Simulation summary

compound  space group  system  functional  remark  theoretical band gap [eV]  expt.
LaNiSn2  Cmcm, No. 63  -  DFT-r2SCAN  -  0.00  -
Tl2CuVSe4  C2/c, No. 15  -  r2SCAN+rVV10  -  0.75  -
In3AsS3  R-3m, No. 166  -  r2SCAN+rVV10  -  0.35  -
W4Te7Se  P63mc  -  DFT-HSE06  -  1.25  -
Hf16Al31  Amm2  no spin  DFT-r2SCAN  -  0.00  -
Rb3LuF6  C2/c, No. 15  NSP calculation  r2SCAN+rVV10  -  6.02  -
rhombohedral K2Sn2O3  R-3m  -  DFT-HSE06  -  1.73  -
CaGa2O4  Pna21, No. 33  -  DFT-HSE06  -  4.87  -
tetragonal U3Si  -  -  DFT-r2SCAN  -  0.00  band gap 0 eV (metallic, no gap)
Pb2Lu11Y11O36  Pm, No. 6  -  DFT-HSE06  -  2.03  -
SrLaCrGeO6  F-43m, No. 216  -  DFT-HSE06  -  3.65  -
Si5As6O25  R3, No. 146  -  DD-r2SCANH with spin-orbit coupling  -  6.97  -
Ag5Al6O12  P-62m, No. 189  -  DFT-r2SCAN  -  0.00  -
BiSn13PTe13  R3, No. 146  -  HSEsol  without spin-orbit coupling  0.30  -
KTaW2Si6N12  P-62m, No. 189  -  DFT-r2SCAN  -  1.82  -
GaSiAs  Imm2, No. 44  -  G0W0 with spin-orbit coupling  -  1.43  -